[PBE] Ca4CSI2 [C2/m, no. 12]: effective mass of electrons = 0.54 mₑ
[PBEsol] PbGeCl2I2 [R-3m]: calculated Eg (direct) = 1.314 eV